Computed values

compound; symmetry; system; method; remark; result
otherwise H-passivated 4H-SiC(000-1) surface with bilayer-high steps; -; reaction AlCl3(g) → AlCl2* + Cl* (dissociative adsorption) at two neighbouring atoms of a step's edge (bare Si and bare Si), A = 2.62 nm² per surface cell; r2SCAN+rVV10; "a structure isn't fully relaxed; its electronic state is in doubt"; zero-point vibrational contribution to ΔE_ads in the pre-reaction state 0.06 eV
gaseous SnCl3(OSiMe3)⁺; -; doublet, cation of: trichloro(trimethylsiloxo)tin; ωB97X-D3(BJ); -; "Hirshfeld charge q(Sn) 0.68 e; minimum Hirshfeld atomic charge q(Cl) -0.10 e; highest q_Hirshfeld among the Cl atoms -0.07 e; Hirshfeld charge on the trimethylsiloxo ligand 0.59 e; Sn Hirshfeld spin population 0.00; integrated spin density on each Cl atom (Hirshfeld partitioning) 0.00"
HfVP; Pnma; crystal structure from r2SCAN, cell edges b, a, c in order of increasing length; LAK + Boltzmann transport with a constant relaxation time; "the same calculation in r2SCAN missed its lab check on Hall coefficients for a constant mean free path; a component's sign depends on the scattering that is assumed"; "low-field ordinary Hall constant at 295 K for a field applied along the a direction (positive if hole-like) 1.04 ×10⁻¹⁰ m³/C; 295 K ordinary Hall coeff. (low field, B along b, − for electrons, + for holes) -3.88 ×10⁻¹⁰ m³/C; normal Hall coefficient at 295 K in a weak magnetic field parallel to c (negative for n-type conduction) -6.07 ×10⁻¹⁰ m³/C; directional mean of the ordinary Hall coefficient for ωcτ ≪ 1 at 295 K (RH < 0 for electrons) -2.97 ×10⁻¹⁰ m³/C"
hydroxylated monoclinic ZrO2(-111), with 4.5 bridging OH per nm²; -; "band of the rock of CH3 bonded to Si (mixed with the antisymmetric Si-C stretch of CH3 bonded to Si; the 3rd highest in wavenumber of 3 such; 2 modes per cell) at the reacting site after the step O-H* + SiMe3(NMe2) → O-SiMe3* + HNMe2, 1.3 nm² cell"; DFT-PBEsol; "not checked against measurements; the product may have lower forms"; surface-normal component of the infrared intensity per cell 0.1 km/mol
AlH3Cl(a) → AlH2Cl(a) + H(a) on the Ru(0001) facet; -; -; RPBE//rev-vdW-DF2; -; reaction barrier measured from the adsorbed reactant 0.09 eV
ordinary In–O bond in the vicinity of the interface of amorphous Al2O3 on amorphous InGaZn4O7; -; 2.0 Å into the amorphous InGaZn4O7 from interface 2, total charge 0, reaction: among the atoms of In-O + HF, a step that breaks In-O, Zn-F, Zn-O, Zn-O, O-H and Al-O and forms In-F, Zn-O, Zn-O, Zn-F, O-Al, Al-O and O-H; HSE06 + transition-state theory with a kT/h prefactor; "one path at one site in one model; a more direct path may be much lower; not checked against measurements"; "base-10 logarithm of the zero-point-corrected forward rate in s⁻¹ at 125 °C 7.3; base-10 logarithm of the zero-point-corrected forward rate in s⁻¹ at 400 °C 9.8; log10(k_rev/s⁻¹) with zero-point energy correction at 125 °C -1.0; log10(k_rev/s⁻¹) with zero-point energy correction at 400 °C 4.9"
Al3Sc(111)/Ti(0001) coincidence interface containing interstitial fluorine; -; site: most stable interstitial, area per solute: 0.87 nm², matched surface cells: 1:4, rotation: 0°, Ti strain: -1.6% and -1.6%; DFT-r2SCAN; "not checked against measurements; an idealized interface, with no sites tried inside the Ti"; E_segr vs interstitial solute in bulk Al3Sc (<0 = bound) -1.46 eV
intermediate in the aqueous cleavage of the Si-H bond of Si(OSiH3)3-H (a cluster model of silicon's native oxide) by H3PO4; -; "3 further explicit waters, etchant at 1 mol/L, associative path; at this point: adduct"; ωB97M-V/SMD//B3LYP-D4; -; "WBI of the Si–H bond to the leaving group 0.82; IAO atomic charge at the Si centre 1.62 e; partial charge on the leaving hydrogen from intrinsic atomic orbital analysis -0.23 e"
ZnS; F-43m; coherent twin boundary on (111), a rotation twin; HSE06 on r2SCAN geometries; -; potential energy offset for electrons across the fault, cation-face side minus anion-face side 0.015 eV
interstitial O at the asymmetric 48.9° grain boundary (1 -4 0)/(-10 -2 7) (Σ51) in bcc Mo; -; site ranked 49 of 121 from the most stable by a learned potential, 0.81 solute atoms per nm²; PBEsol + Landauer transport; the same calculation in r2SCAN missed its lab check on pure metals' clean boundaries; "RA_doped − RA_clean -0.013 fΩ m²; resistance-area product 0.969 fΩ m²; mean reflection coefficient for electrons arriving from the (1 -4 0) grain 56.0 %; mean reflection coefficient for electrons arriving from the (-10 -2 7) grain 53.7 %; Landauer G/A 0.5659 ×10¹⁵ S/m²"
zinc-blende InAs; F-43m; antimony incorporated on the arsenic sublattice, with 1 × 10²⁰ cm⁻³ of charge-neutral defects; HSE06 (partly with r2SCAN force constants) + T-matrix and Boltzmann transport; the same calculation in r2SCAN missed its lab check; "mean defect-induced phonon scattering rate at 0.5 THz 0.014 ns⁻¹; mean defect-induced phonon scattering rate at 1 THz 0.52 ns⁻¹; mean defect-induced phonon scattering rate at 1.5 THz 17 ns⁻¹; mean defect-induced phonon scattering rate at 2 THz 11 ns⁻¹"
gas-phase reaction SiH3(NEt2) → SiH3(NHEt) + C2H4; -; -; transition-state theory on ωB97M-V//PBE0-D3(BJ); not checked against measurements; "common logarithm of the unimolecular rate coefficient in the high-pressure limit (s⁻¹), 200 °C -18.7; common logarithm of the unimolecular rate coefficient in the high-pressure limit (s⁻¹), 300 °C -13.1; common logarithm of the unimolecular rate coefficient in the high-pressure limit (s⁻¹), 400 °C -9.2"
an isolated pair of neutral O and Sn atoms; -; lowest electronic state found, classical scattering by the repulsive part of the potential, by centre-of-mass energy; scalar-relativistic LDA; not checked against measurements; "transport cross section at 100 eV 3.02 Å²; transport cross section at 300 eV 1.78 Å²; transport cross section at 1000 eV 0.885 Å²; transport cross section at 3000 eV 0.403 Å²"
Si2N2O; Cmc21; nitrogen vacancy, charge +2, spin 1/2, about C1 symmetry, nucleus: O with 2 Si at 1.59 to 1.67 Å, 3.64 Å from the atom with the most spin; r2SCAN on HSE06 geometries; "this charge is never the stable one; in a test radical the isotropic part was over 25% off the all-electron value"; "¹⁷O Fermi contact term -45.9 MHz; uniaxial hyperfine constant b of the oxygen-17 nucleus (A∥ = a + 2b) -5.12 MHz"
amorphous Ga-Zn mixed oxide with a molar Ga-to-Zn ratio of 5:1; -; "Ga atom (with a share of the trapped electrons; neighbours O at 1.97, 1.98, 1.99 and 2.05 Å; nearest metal Ga at 2.64 Å; 1.64 Å from the defect) at an O vacancy (charge 0; the missing O was bonded to 3 Ga; nearest metals Ga at 1.6 Å, Ga at 1.6 Å, Ga at 2.3 Å, Ga at 3.3 Å and Ga at 3.7 Å)"; DFT-r2SCAN; "such values missed their lab check; a learned potential made the glass"; "⁷¹Ga quadrupolar coupling constant C_Q 19.0 MHz; asymmetry parameter of the nuclear quadrupole interaction 0.58"
amorphous SiO2 with 4.1 OH per nm²; -; "reaction Mo(CO)6 → Mo(CO)5* + CO at a full inhibitor layer of methanesulfonic acid (bound by MeSO3H + OH* → CH3SO3* + H2O; 3.4 per nm²), 1.45 nm² cell, gas at 10 Pa"; transition-state theory on HSE06-D3(BJ)//r2SCAN+rVV10; "not checked against measurements; one patch of a glass that a learned potential made; the slab has a lower form; with estimated vibrations"; "log10 of the net turnover frequency in s⁻¹ at 150 °C, neglecting competing reactions -17.5; log10 of the net turnover frequency in s⁻¹ at 250 °C, neglecting competing reactions -14.2; log10 of the net turnover frequency in s⁻¹ at 350 °C, neglecting competing reactions -12.0"